Calculated properties

Task: estimate the r²SCAN result for Ca2Co2SiO7 (space group P-421m).
Answer: net magnetic moment μ 0.00 μ_B/atom

Task: estimate the AM05 result for BiBr2N2V (space group Amm2).
Answer: net magnetic moment μ 0.00 μ_B/atom

Task: estimate the PBE+U result for Cs2F12HfNi3 (space group R-3m).
Answer: net magnetic moment μ 0.11 μ_B/atom

Q: What does LDA give for O6Pb2TaTi (space group P4/mmm) (-0.8% uniaxial strain along [110]) (remark: doubtful)?
A: The net magnetic moment μ is 0.00 μ_B/atom.

Q: What does GGA-PBEsol give for Cu2CoSiS4 (space group I-42m) (+1.6% biaxial strain in the (001) plane)?
A: The net magnetic moment μ is 0.00 μ_B/atom.

Task: estimate the LDA result for AgCoCu (space group Imm2) (at 3 GPa).
Answer: net magnetic moment μ 0.55 μ_B/atom

Task: estimate the LDA+U result for MnSeO4 (space group Cmcm) (spins alternating (001) planes).
Answer: net magnetic moment μ 0.00 μ_B/atom

Q: What does r²SCAN give for B3CrMgO7 (space group Cmme)?
A: The net magnetic moment μ is 0.00 μ_B/atom.

Task: estimate the GGA-PBE result for Fe3InO6 (space group R3).
Answer: net magnetic moment μ 0.50 μ_B/atom

Task: estimate the GGA-PBEsol result for Cu2CoAl (space group P-3m1).
Answer: net magnetic moment μ 0.00 μ_B/atom

Q: What does GGA-PBE give for BiFe2LaO6 (space group R32) (spins ferromagnetic)?
A: The net magnetic moment μ is 0.66 μ_B/atom.

Q: What does RPBE give for a nanosheet of SSe3SnV (+0.8% biaxial strain in its plane)?
A: The net magnetic moment μ is 0.15 μ_B/atom.